| Formula | Symmetry | System | Theory | Remark | Result |
|---|---|---|---|---|---|
| trigonal La3NiIn5 | P31m | neutral nickel antisite on the indium site (Ni_In) (9-fold site), 27-atom cell, from the pure elements | PBEsol | - | formation energy 0.66 eV |
| tetragonal Mg4VO5(001) surface | I4/m | 8.5 Å film | optB88-vdW | not the ground state | largest spin moment on one atom 2.695 μB |